Computed values

| formula | case | theory | Mo-C distance in the transition state (breaking bond) [Å] | magnitude of the transition state's imaginary frequency (rigid slab) [cm-1] | net Bader charge on the adsorbate in the transition state [e] | zero-point correction to the forward barrier [eV] |
|---|---|---|---|---|---|---|
| reaction MoCp(CO)2(NO)* → MoCp(CO)(NO)* + CO* on Mo(110) precovered with 4.6 NH per nm² | A = 1.75 nm² | rev-vdW-DF2 | 2.68 | 136 | -2.94 | -0.03 |